Simulation summary

formula & case & functional & remark & result \\
\hline
2H-WS2 (P63/mmc) with Hf on 4.17% of the W sites (7.7×10²⁰ cm⁻³) & bulk layered crystal, periodic array of neutral dopants, at the undoped r2SCAN+rVV10 lattice, no spin-orbit coupling & HSE06 on r²SCAN+rVV10 geometries & not checked against measurements & doping-induced energy shift of the bottom level of the split CB edge manifold -0.030 eV; CB-edge spectral weight in the lowest split level 23 %; doping-induced shift of the second-lowest level of the split conduction band edge 0.037 eV; Bloch spectral weight of the next-to-lowest level of the split CB edge 35 %; change in energy on doping of the third-lowest component of the split conduction band edge 0.109 eV; spectral weight of the third-lowest CBM-derived level 38 % \\
F-43m SiGe containing 7.3×10²⁰ cm⁻³ of O_Si defects (3.12% of Si sites) & long-range-ordered alloy, periodic impurities in the neutral charge state, lattice vectors from r2SCAN before doping, defect point group 3m, SOC off & HSE06 on r²SCAN geometries & not checked against measurements; another form is close in energy, and other methods may prefer it & doping-induced energy shift of the bottom level of the split CB edge manifold -0.222 eV; CB-edge spectral weight in the lowest split level 10 %; doping-induced shift of the second-lowest level of the split conduction band edge 0.105 eV; Bloch spectral weight of the next-to-lowest level of the split CB edge 80 % \\
In2O3 (Ia-3) with Mo on 3.12% of the In sites (9.5×10²⁰ cm⁻³) & periodic array of neutral dopants, site beside 6 O, at the undoped r2SCAN lattice, site symmetry -3, no spin-orbit coupling & HSE06 on r²SCAN geometries & not checked against measurements; another form is close in energy, and other methods may prefer it & majority-spin energy shift due to doping of the lowest-lying state of the split conduction band bottom -0.274 eV; majority-spin spectral weight of the lowest CBM sublevel 15 %; shift of the second-lowest majority-spin component of the split CBM relative to the undoped CBM 0.129 eV; spectral weight of the second-lowest component of the split conduction band edge, spin majority 84 % \\
F-43m GaSb containing 2.7×10²⁰ cm⁻³ of S_Sb defects (1.56% of Sb sites) & ordered doping with neutral centers, lattice parameters constrained to undoped r2SCAN+rVV10 values, excluding spin-orbit coupling & r2SCAN & not checked against measurements; the conduction band edge is ill-defined & doping-induced energy shift of the bottom level of the split CB edge manifold -0.311 eV; CB-edge spectral weight in the lowest split level 45 %; doping-induced shift of the second-lowest level of the split conduction band edge 0.090 eV; Bloch spectral weight of the next-to-lowest level of the split CB edge 47 % \\
AlN (space group P63mc) doped with 1.3×10²¹ cm⁻³ Sb (2.78% of the N sublattice) & non-SOC calculation, ordered array of neutral impurities, host at its undoped r2SCAN lattice constants & LAK on r²SCAN geometries & not checked against measurements & doping-induced energy shift of the bottom level of the split CB edge manifold -0.129 eV; CB-edge spectral weight in the lowest split level 82 %; doping-induced shift of the second-lowest level of the split conduction band edge 1.276 eV; Bloch spectral weight of the next-to-lowest level of the split CB edge 8 % \\